A complex of fluorine on the oxygen site and an interstitial fluorine atom in m-hafnium dioxide (charge -1, spin 1/2, on the O site with 3 Hf at a mean 2.08 Å, about C1 symmetry, nucleus: F with 3 Hf at 2.19 to 2.65 Å, 1 F at 2.23 Å and 3 O at 2.35 to 2.47 Å, part of the defect, 2.65 Å from the atom with the most spin) was studied in r2SCAN on HSE06 geometries (remark: in a test radical the isotropic part was over 25% off the all-electron value), where its isotropic ¹⁹F hyperfine coupling constant equals 30.3 MHz and its anisotropic ¹⁹F hyperfine constant b (A∥ = a + 2b) equals 3.48 MHz.
Interstitial F next to interstitial H in monoclinic ZrO2 (space group P21/c) (charge +1, spin 1/2, about C1 symmetry, nucleus: F with 2 O at 2.14 to 2.31 Å and 3 Zr at 2.25 to 2.47 Å, part of the defect, 2.14 Å from the atom with the most spin) was studied in DD-PBE0 on HSE06 geometries, where its isotropic ¹⁹F hyperfine coupling constant equals 304 MHz, its anisotropic ¹⁹F hyperfine constant b (A∥ = a + 2b) equals 153 MHz and its Voronoi spin population of the atom equals 0.078 electrons.
Within r2SCAN on HSE06 geometries, a complex of fluorine on the oxygen site and phosphorus on the silicon site in alpha-quartz silicon dioxide (space group P3221, No. 154) (charge -1, spin 1/2, about C1 symmetry, nucleus: F with 1 Si at 1.69 Å, part of the defect, 2.64 Å from the atom with the most spin) (remark: this charge is never the stable one; in a test radical the isotropic part was over 25% off the all-electron value) is found to have an isotropic ¹⁹F hyperfine coupling constant of 151 MHz and an anisotropic ¹⁹F hyperfine constant b (A∥ = a + 2b) of 66.6 MHz.